First-principles data

formula & system & method & remark & result \\
\hline
4H-SiC & C-site S complexed with antisite Si on the C sublattice (S$_{C}$–Si$_{C}$), 4H polytype, charge +2, C1 symmetry, local vibrational mode: the 3rd highest of 3, mainly a stretch of Si-Si, in a phonon gap & r2SCAN & its lab check passed, but had no case like this & harmonic vibrational frequency shift on substituting ³⁰Si for the defect's ²⁸Si -6.6 cm⁻¹; ²⁸Si→³⁰Si isotope shift of the harmonic frequency at one Si atom 2.15 Å from the defect's Si -5.7 cm⁻¹ \\
alpha-quartz GeO$_{2}$ & Ge-site Hf complexed with Ge-site Si (Hf$_{Ge}$–Si$_{Ge}$), charge 0, C1 symmetry, local vibrational mode: the 5th highest of 9, in a phonon gap & r2SCAN & its lab check passed, but had no case like this & harmonic vibrational frequency shift on substituting ³⁰Si for the defect's ²⁸Si -7.6 cm⁻¹; harmonic wavenumber shift Δν for ¹⁸O-for-¹⁶O substitution at one oxygen atom 1.62 Å from the defect's silicon -7.7 cm⁻¹ \\